Computed values

DFT (r2SCAN) gives NaLiSn4Cl10 (No. 97) (remark: doubtful) an orientationally averaged effective hole mass (harmonic average) of 1.150 m0. DFT (r2SCAN) predicts that MgCuZn2Se4 (I-42m) (-2% uniaxial strain along [100]) has a unit-cell edge length c of 11.62 Å, a ρ_calc of 4.835 g/cm³, an avg. NN distance rNN of 2.431 Å, a shortest Cu–neighbor distance in the first coordination shell of 2.398 Å, a first-shell Cu bond distance (max.) of 2.398 Å and an average transverse strain of 0.911 %. DFT-PBEsol predicts that InGeP (No. 186) (-4.5% equibiaxial strain in (11-20)) has a D(E) averaged from about 0.2 eV below to about 0.2 eV above EF of 0.333 states/eV per atom and a mean biaxial stress (tension positive) of -2.369 GPa. OFR2 gives Hf2Ir3CuSi4 (No. 115) a ΔHf of -0.72 eV atom⁻¹. DFT-PBEsol gives VFe4AlSi2 (R-3m) (R-3m order with 50% unlike pairs) a volume of 10.7 Å3/atom. DFT-PBEsol predicts that AlB2-type TaB2 has a C33 of 480.0 GPa, a C44 of 222.7 GPa, a Poisson's ratio from the Hill-averaged bulk and shear moduli of 0.229, an aggregate compressional wave velocity VP of 6.950 km/s, an isotropic aggregate VS of 4.119 km/s and an elastic-constant Debye temperature TD of 652.2 K. As measured, it has a Debye temperature of 452 K (calorimetric, low temperature, acoustic modes only convention, low-temperature heat capacity). DFT (r2SCAN) predicts that Zr2PdNi3In2 (No. 115) has a D(E) averaged from about 0.2 eV below to about 0.2 eV above EF of 0.716 states/eV per atom, a VRH shear modulus G of 50.87 GPa, an E_Hill of 137.3 GPa, a C11 of 230.1 GPa, a C12 of 95.00 GPa and a C13 of 130.7 GPa. DFT (r2SCAN) gives InAlPBi (No. 156) a bulk modulus of 54 GPa. DFT (r2SCAN) predicts that Zr4Hg (No. 12) has a theoretical band gap of 0.00 eV. evGW@r2SCAN gives La4Y3AlO12 (No. 2) (+2.4% equibiaxial strain in (100)) a theoretical Eg^dir of 7.771 eV. GFN1-xTB (tight binding) gives Pb5Sn2Se2Te5 (R3m) (at 3 GPa) a volume of 26.7 Å3/atom. PBEsol+DMFT predicts that NbWS4 (P2/m) has a max. long-lived d moment (PM state) of 0.116 μ_B, a largest unscreened (instantaneous) d-shell local moment of 1.676 μ_B and a quasiparticle mass enhancement of 1.043.